Relaxed structures from a DFT study of Rh(cyclo[CCHCHCHCH])(CH2CHCHCH2) adsorbed on Rh(100)

They can include metastable forms and reference structures, such as a clean host or a free molecule. Learned potentials proposed many of the starting structures, and made any amorphous part.

A slab (C9H10Rh126), relaxed in rev-vdW-DF2 with the first 75 atoms held:
145
Lattice="13.4753 0 0 0 13.4753 0 0 0 25" pbc="T T F"
Rh 0 0 6
Rh 2.695 0 6
Rh 5.39 0 6
Rh 8.085 0 6
Rh 10.78 0 6
Rh 0 2.695 6
Rh 2.695 2.695 6
Rh 5.39 2.695 6
Rh 8.085 2.695 6
Rh 10.78 2.695 6
Rh 0 5.39 6
Rh 2.695 5.39 6
Rh 5.39 5.39 6
Rh 8.085 5.39 6
Rh 10.78 5.39 6
Rh 0 8.085 6
Rh 2.695 8.085 6
Rh 5.39 8.085 6
Rh 8.085 8.085 6
Rh 10.78 8.085 6
Rh 0 10.78 6
Rh 2.695 10.78 6
Rh 5.39 10.78 6
Rh 8.085 10.78 6
Rh 10.78 10.78 6
Rh 1.348 1.348 7.906
Rh 4.043 1.348 7.906
Rh 6.738 1.348 7.906
Rh 9.433 1.348 7.906
Rh 12.128 1.348 7.906
Rh 1.348 4.043 7.906
Rh 4.043 4.043 7.906
Rh 6.738 4.043 7.906
Rh 9.433 4.043 7.906
Rh 12.128 4.043 7.906
Rh 1.348 6.738 7.906
Rh 4.043 6.738 7.906
Rh 6.738 6.738 7.906
Rh 9.433 6.738 7.906
Rh 12.128 6.738 7.906
Rh 1.348 9.433 7.906
Rh 4.043 9.433 7.906
Rh 6.738 9.433 7.906
Rh 9.433 9.433 7.906
Rh 12.128 9.433 7.906
Rh 1.348 12.128 7.906
Rh 4.043 12.128 7.906
Rh 6.738 12.128 7.906
Rh 9.433 12.128 7.906
Rh 12.128 12.128 7.906
Rh 0 0 9.811
Rh 2.695 0 9.811
Rh 5.39 0 9.811
Rh 8.085 0 9.811
Rh 10.78 0 9.811
Rh 0 2.695 9.811
Rh 2.695 2.695 9.811
Rh 5.39 2.695 9.811
Rh 8.085 2.695 9.811
Rh 10.78 2.695 9.811
Rh 0 5.39 9.811
Rh 2.695 5.39 9.811
Rh 5.39 5.39 9.811
Rh 8.085 5.39 9.811
Rh 10.78 5.39 9.811
Rh 0 8.085 9.811
Rh 2.695 8.085 9.811
Rh 5.39 8.085 9.811
Rh 8.085 8.085 9.811
Rh 10.78 8.085 9.811
Rh 0 10.78 9.811
Rh 2.695 10.78 9.811
Rh 5.39 10.78 9.811
Rh 8.085 10.78 9.811
Rh 10.78 10.78 9.811
Rh 9.439 1.346 11.728
Rh 12.137 1.347 11.741
Rh 1.348 1.35 11.739
Rh 4.047 1.351 11.729
Rh 6.741 1.355 11.728
Rh 1.349 4.049 11.728
Rh 4.049 4.044 11.726
Rh 9.424 4.042 11.749
Rh 12.127 4.037 11.736
Rh 4.042 6.739 11.728
Rh 9.402 6.709 11.685
Rh 12.141 6.727 11.711
Rh 1.339 6.756 11.741
Rh 4.045 9.434 11.726
Rh 6.741 9.421 11.741
Rh 9.417 9.443 11.715
Rh 12.149 9.455 11.742
Rh 1.354 12.128 11.733
Rh 4.053 12.13 11.723
Rh 6.743 12.128 11.724
Rh 9.445 12.121 11.732
Rh 12.139 12.122 11.748
Rh 6.75 4.055 11.756
Rh 6.739 6.73 11.756
Rh 1.337 9.447 11.753
Rh 2.718 0.008 13.546
Rh 10.725 8.039 13.454
Rh 2.724 10.784 13.546
Rh 8.087 10.807 13.546
Rh 5.405 -0.001 13.555
Rh 8.087 0.003 13.559
Rh 0.002 2.712 13.561
Rh 2.697 2.707 13.554
Rh 5.392 2.696 13.559
Rh 8.092 2.674 13.562
Rh 10.787 2.676 13.557
Rh 0.017 5.395 13.551
Rh 2.698 5.394 13.559
Rh 5.369 5.39 13.562
Rh 10.792 5.4 13.59
Rh 0.005 8.087 13.607
Rh 2.688 8.088 13.559
Rh 5.362 8.09 13.557
Rh 8.07 8.114 13.639
Rh 5.399 10.782 13.557
Rh 10.773 10.792 13.592
Rh 0.022 13.464 13.61
Rh 10.775 13.473 13.555
Rh 8.1 5.389 13.67
Rh 0.045 10.835 13.736
Rh 11.955 9.21 15.338
C 10.519 6.28 15.542
C 10.469 7.769 15.479
C 9.14 5.774 15.647
C 9.034 8.126 15.605
C 0.273 12.934 15.646
C 8.249 6.917 15.699
C 0.234 11.479 15.836
H 1.247 13.388 15.888
H 11.352 5.771 16.041
H 8.704 9.088 16.003
H 1.203 10.995 16.037
H 12.91 0.006 16.105
H 8.909 4.831 16.148
H 7.243 6.87 16.115
C 12.574 10.893 16.543
H 11.702 11.551 16.65
C 12.61 9.695 17.303
H 0.085 9.176 17.463
H 11.845 9.521 18.063

A slab (C9H10Rh126), relaxed in rev-vdW-DF2 with the first 75 atoms held:
145
Lattice="13.4753 0 0 0 13.4753 0 0 0 25" pbc="T T F"
Rh 0 0 6
Rh 2.695 0 6
Rh 5.39 0 6
Rh 8.085 0 6
Rh 10.78 0 6
Rh 0 2.695 6
Rh 2.695 2.695 6
Rh 5.39 2.695 6
Rh 8.085 2.695 6
Rh 10.78 2.695 6
Rh 0 5.39 6
Rh 2.695 5.39 6
Rh 5.39 5.39 6
Rh 8.085 5.39 6
Rh 10.78 5.39 6
Rh 0 8.085 6
Rh 2.695 8.085 6
Rh 5.39 8.085 6
Rh 8.085 8.085 6
Rh 10.78 8.085 6
Rh 0 10.78 6
Rh 2.695 10.78 6
Rh 5.39 10.78 6
Rh 8.085 10.78 6
Rh 10.78 10.78 6
Rh 1.348 1.348 7.906
Rh 4.043 1.348 7.906
Rh 6.738 1.348 7.906
Rh 9.433 1.348 7.906
Rh 12.128 1.348 7.906
Rh 1.348 4.043 7.906
Rh 4.043 4.043 7.906
Rh 6.738 4.043 7.906
Rh 9.433 4.043 7.906
Rh 12.128 4.043 7.906
Rh 1.348 6.738 7.906
Rh 4.043 6.738 7.906
Rh 6.738 6.738 7.906
Rh 9.433 6.738 7.906
Rh 12.128 6.738 7.906
Rh 1.348 9.433 7.906
Rh 4.043 9.433 7.906
Rh 6.738 9.433 7.906
Rh 9.433 9.433 7.906
Rh 12.128 9.433 7.906
Rh 1.348 12.128 7.906
Rh 4.043 12.128 7.906
Rh 6.738 12.128 7.906
Rh 9.433 12.128 7.906
Rh 12.128 12.128 7.906
Rh 0 0 9.811
Rh 2.695 0 9.811
Rh 5.39 0 9.811
Rh 8.085 0 9.811
Rh 10.78 0 9.811
Rh 0 2.695 9.811
Rh 2.695 2.695 9.811
Rh 5.39 2.695 9.811
Rh 8.085 2.695 9.811
Rh 10.78 2.695 9.811
Rh 0 5.39 9.811
Rh 2.695 5.39 9.811
Rh 5.39 5.39 9.811
Rh 8.085 5.39 9.811
Rh 10.78 5.39 9.811
Rh 0 8.085 9.811
Rh 2.695 8.085 9.811
Rh 5.39 8.085 9.811
Rh 8.085 8.085 9.811
Rh 10.78 8.085 9.811
Rh 0 10.78 9.811
Rh 2.695 10.78 9.811
Rh 5.39 10.78 9.811
Rh 8.085 10.78 9.811
Rh 10.78 10.78 9.811
Rh 1.353 1.339 11.748
Rh 4.018 1.324 11.736
Rh 6.747 1.335 11.714
Rh 12.139 1.333 11.739
Rh 9.436 1.351 11.738
Rh 1.351 4.037 11.726
Rh 12.125 4.04 11.724
Rh 4.032 4.054 11.709
Rh 6.763 4.066 11.697
Rh 1.347 6.734 11.724
Rh 4.047 6.74 11.735
Rh 12.119 6.736 11.726
Rh 1.344 9.426 11.723
Rh 4.038 9.434 11.725
Rh 6.735 9.433 11.728
Rh 9.429 9.425 11.729
Rh 12.12 9.427 11.723
Rh 1.349 12.126 11.742
Rh 6.718 12.136 11.741
Rh 9.429 12.126 11.728
Rh 12.13 12.127 11.734
Rh 9.43 4.048 11.753
Rh 6.744 6.734 11.753
Rh 9.415 6.719 11.761
Rh 4.028 12.143 11.755
Rh 5.424 2.728 13.462
Rh 2.674 5.391 13.546
Rh 13.46 10.748 13.539
Rh 2.691 10.754 13.546
Rh 8.08 13.451 13.547
Rh 13.445 0 13.604
Rh 0.004 2.713 13.551
Rh 2.686 2.724 13.583
Rh 8.09 2.666 13.606
Rh 10.808 2.688 13.556
Rh 5.373 5.383 13.597
Rh 10.803 5.386 13.561
Rh 13.472 5.391 13.556
Rh -0.001 8.075 13.553
Rh 2.693 8.077 13.556
Rh 5.381 8.109 13.557
Rh 8.08 8.105 13.562
Rh 10.778 8.083 13.56
Rh 5.389 10.778 13.562
Rh 8.082 10.776 13.559
Rh 10.772 10.778 13.555
Rh 5.386 13.461 13.608
Rh 10.769 13.472 13.557
Rh 8.082 5.388 13.686
Rh 2.678 13.462 13.722
Rh 4.258 1.598 15.432
C 5.778 3.013 15.459
C 1.598 13.097 15.528
C 7.236 2.771 15.58
C 5.606 4.491 15.552
H 0.479 13.269 15.557
C 7.918 4.053 15.69
C 6.931 5.105 15.672
H 1.804 12.05 15.795
H 7.634 1.854 16.025
H 4.723 4.93 16.029
H 8.917 4.169 16.108
H 7.09 6.08 16.133
C 2.325 0.622 16.283
H 1.817 1.578 16.46
C 3.52 0.346 17.009
H 3.923 12.804 17.003
C 4.264 1.422 17.562
H 3.752 2.328 17.902
H 5.214 1.212 18.056

A slab (C9H10Rh126), relaxed in rev-vdW-DF2 with the first 75 atoms held:
145
Lattice="13.4753 0 0 0 13.4753 0 0 0 25" pbc="T T F"
Rh 0 0 6
Rh 2.695 0 6
Rh 5.39 0 6
Rh 8.085 0 6
Rh 10.78 0 6
Rh 0 2.695 6
Rh 2.695 2.695 6
Rh 5.39 2.695 6
Rh 8.085 2.695 6
Rh 10.78 2.695 6
Rh 0 5.39 6
Rh 2.695 5.39 6
Rh 5.39 5.39 6
Rh 8.085 5.39 6
Rh 10.78 5.39 6
Rh 0 8.085 6
Rh 2.695 8.085 6
Rh 5.39 8.085 6
Rh 8.085 8.085 6
Rh 10.78 8.085 6
Rh 0 10.78 6
Rh 2.695 10.78 6
Rh 5.39 10.78 6
Rh 8.085 10.78 6
Rh 10.78 10.78 6
Rh 1.348 1.348 7.906
Rh 4.043 1.348 7.906
Rh 6.738 1.348 7.906
Rh 9.433 1.348 7.906
Rh 12.128 1.348 7.906
Rh 1.348 4.043 7.906
Rh 4.043 4.043 7.906
Rh 6.738 4.043 7.906
Rh 9.433 4.043 7.906
Rh 12.128 4.043 7.906
Rh 1.348 6.738 7.906
Rh 4.043 6.738 7.906
Rh 6.738 6.738 7.906
Rh 9.433 6.738 7.906
Rh 12.128 6.738 7.906
Rh 1.348 9.433 7.906
Rh 4.043 9.433 7.906
Rh 6.738 9.433 7.906
Rh 9.433 9.433 7.906
Rh 12.128 9.433 7.906
Rh 1.348 12.128 7.906
Rh 4.043 12.128 7.906
Rh 6.738 12.128 7.906
Rh 9.433 12.128 7.906
Rh 12.128 12.128 7.906
Rh 0 0 9.811
Rh 2.695 0 9.811
Rh 5.39 0 9.811
Rh 8.085 0 9.811
Rh 10.78 0 9.811
Rh 0 2.695 9.811
Rh 2.695 2.695 9.811
Rh 5.39 2.695 9.811
Rh 8.085 2.695 9.811
Rh 10.78 2.695 9.811
Rh 0 5.39 9.811
Rh 2.695 5.39 9.811
Rh 5.39 5.39 9.811
Rh 8.085 5.39 9.811
Rh 10.78 5.39 9.811
Rh 0 8.085 9.811
Rh 2.695 8.085 9.811
Rh 5.39 8.085 9.811
Rh 8.085 8.085 9.811
Rh 10.78 8.085 9.811
Rh 0 10.78 9.811
Rh 2.695 10.78 9.811
Rh 5.39 10.78 9.811
Rh 8.085 10.78 9.811
Rh 10.78 10.78 9.811
Rh 1.336 1.344 11.721
Rh 12.127 1.348 11.722
Rh 4.041 1.359 11.734
Rh 6.735 1.365 11.741
Rh 9.437 1.351 11.708
Rh 1.342 4.041 11.722
Rh 12.121 4.045 11.726
Rh 9.416 4.057 11.745
Rh 1.349 6.737 11.72
Rh 6.74 6.729 11.738
Rh 9.431 6.744 11.738
Rh 12.13 6.739 11.722
Rh 1.347 9.431 11.721
Rh 4.047 9.419 11.729
Rh 6.743 9.434 11.73
Rh 9.437 9.436 11.725
Rh 12.13 9.437 11.723
Rh 1.342 12.124 11.721
Rh 4.039 12.123 11.724
Rh 6.736 12.133 11.73
Rh 9.433 12.134 11.72
Rh 12.127 12.128 11.727
Rh 4.059 4.038 11.762
Rh 6.732 4.039 11.779
Rh 4.054 6.723 11.753
Rh 8.098 0.012 13.543
Rh 2.65 2.695 13.546
Rh 10.78 2.692 13.55
Rh 2.671 5.392 13.548
Rh 10.795 5.398 13.544
Rh 2.676 8.087 13.549
Rh 10.808 8.095 13.547
Rh 2.692 10.768 13.547
Rh 5.387 10.784 13.537
Rh 8.093 10.815 13.541
Rh 2.668 13.46 13.536
Rh 10.777 0.005 13.553
Rh 13.464 0.001 13.553
Rh 8.147 2.65 13.597
Rh 13.46 2.696 13.553
Rh -0.001 5.391 13.557
Rh 5.356 5.396 13.644
Rh 0.003 8.085 13.552
Rh 5.385 8.138 13.63
Rh 8.112 8.16 13.613
Rh 0.001 10.779 13.554
Rh 10.78 10.785 13.552
Rh 5.369 13.455 13.58
Rh 8.113 5.43 13.687
Rh 5.271 2.564 13.755
Rh 6.771 3.88 15.332
C 6.841 5.851 15.546
C 4.987 0.225 15.627
C 5.647 6.709 15.571
C 8.006 6.722 15.63
C 6.08 8.096 15.653
C 7.551 8.105 15.667
C 4.995 1.673 15.821
H 4.014 13.219 15.818
H 4.006 2.14 15.955
H 4.697 6.379 15.995
H 8.98 6.414 16.009
H 5.815 13.156 16.106
H 5.499 8.866 16.168
H 8.115 8.893 16.173
C 6.075 2.284 16.583
H 6.936 1.643 16.809
C 5.944 3.533 17.256
H 4.96 4.008 17.322
H 6.637 3.784 18.061

A slab (C9H10Rh126), relaxed in rev-vdW-DF2 with the first 75 atoms held:
145
Lattice="13.4753 0 0 0 13.4753 0 0 0 25" pbc="T T F"
Rh 0 0 6
Rh 2.695 0 6
Rh 5.39 0 6
Rh 8.085 0 6
Rh 10.78 0 6
Rh 0 2.695 6
Rh 2.695 2.695 6
Rh 5.39 2.695 6
Rh 8.085 2.695 6
Rh 10.78 2.695 6
Rh 0 5.39 6
Rh 2.695 5.39 6
Rh 5.39 5.39 6
Rh 8.085 5.39 6
Rh 10.78 5.39 6
Rh 0 8.085 6
Rh 2.695 8.085 6
Rh 5.39 8.085 6
Rh 8.085 8.085 6
Rh 10.78 8.085 6
Rh 0 10.78 6
Rh 2.695 10.78 6
Rh 5.39 10.78 6
Rh 8.085 10.78 6
Rh 10.78 10.78 6
Rh 1.348 1.348 7.906
Rh 4.043 1.348 7.906
Rh 6.738 1.348 7.906
Rh 9.433 1.348 7.906
Rh 12.128 1.348 7.906
Rh 1.348 4.043 7.906
Rh 4.043 4.043 7.906
Rh 6.738 4.043 7.906
Rh 9.433 4.043 7.906
Rh 12.128 4.043 7.906
Rh 1.348 6.738 7.906
Rh 4.043 6.738 7.906
Rh 6.738 6.738 7.906
Rh 9.433 6.738 7.906
Rh 12.128 6.738 7.906
Rh 1.348 9.433 7.906
Rh 4.043 9.433 7.906
Rh 6.738 9.433 7.906
Rh 9.433 9.433 7.906
Rh 12.128 9.433 7.906
Rh 1.348 12.128 7.906
Rh 4.043 12.128 7.906
Rh 6.738 12.128 7.906
Rh 9.433 12.128 7.906
Rh 12.128 12.128 7.906
Rh 0 0 9.811
Rh 2.695 0 9.811
Rh 5.39 0 9.811
Rh 8.085 0 9.811
Rh 10.78 0 9.811
Rh 0 2.695 9.811
Rh 2.695 2.695 9.811
Rh 5.39 2.695 9.811
Rh 8.085 2.695 9.811
Rh 10.78 2.695 9.811
Rh 0 5.39 9.811
Rh 2.695 5.39 9.811
Rh 5.39 5.39 9.811
Rh 8.085 5.39 9.811
Rh 10.78 5.39 9.811
Rh 0 8.085 9.811
Rh 2.695 8.085 9.811
Rh 5.39 8.085 9.811
Rh 8.085 8.085 9.811
Rh 10.78 8.085 9.811
Rh 0 10.78 9.811
Rh 2.695 10.78 9.811
Rh 5.39 10.78 9.811
Rh 8.085 10.78 9.811
Rh 10.78 10.78 9.811
Rh 1.364 1.333 11.745
Rh 9.438 1.349 11.722
Rh 12.134 1.345 11.726
Rh 1.343 4.038 11.708
Rh 4.045 4.025 11.742
Rh 6.739 4.03 11.735
Rh 9.445 4.046 11.721
Rh 12.129 4.043 11.722
Rh 1.347 6.732 11.72
Rh 4.044 6.732 11.73
Rh 6.741 6.743 11.724
Rh 9.438 6.742 11.721
Rh 12.129 6.737 11.727
Rh 1.343 9.429 11.725
Rh 4.038 9.431 11.73
Rh 6.734 9.446 11.729
Rh 9.433 9.434 11.721
Rh 12.126 9.429 11.723
Rh 1.349 12.121 11.738
Rh 4.041 12.136 11.737
Rh 9.431 12.129 11.72
Rh 12.126 12.126 11.722
Rh 4.048 1.351 11.78
Rh 6.721 1.352 11.762
Rh 6.727 12.142 11.753
Rh 8.13 2.696 13.546
Rh 2.682 5.378 13.543
Rh 8.113 5.405 13.536
Rh 2.688 8.051 13.541
Rh 5.393 8.082 13.537
Rh 8.088 8.097 13.547
Rh 8.105 10.778 13.549
Rh 13.447 10.77 13.547
Rh 8.109 13.473 13.548
Rh 13.46 13.467 13.544
Rh 10.781 -0.001 13.557
Rh 0 2.698 13.55
Rh 2.633 2.74 13.598
Rh 10.796 2.694 13.553
Rh 0.003 5.385 13.553
Rh 5.41 5.409 13.58
Rh 10.791 5.39 13.553
Rh 0 8.081 13.552
Rh 10.779 8.086 13.554
Rh 2.668 10.705 13.613
Rh 5.396 10.727 13.629
Rh 10.777 10.781 13.552
Rh 5.425 13.469 13.643
Rh 2.667 13.435 13.686
Rh 5.509 2.826 13.756
Rh 4.01 1.508 15.332
C 3.942 13.012 15.545
C 5.772 5.167 15.63
C 2.777 12.143 15.629
C 5.135 12.154 15.571
C 3.231 10.759 15.666
C 4.702 10.768 15.653
C 5.782 3.719 15.823
H 6.738 5.66 15.826
H 6.775 3.262 15.955
H 1.803 12.451 16.01
H 6.086 12.484 15.993
H 4.934 5.699 16.103
H 2.666 9.971 16.173
H 5.283 9.996 16.166
C 4.711 3.095 16.591
H 3.85 3.73 16.831
C 4.856 1.841 17.249
H 5.842 1.37 17.298
H 4.174 1.577 18.06
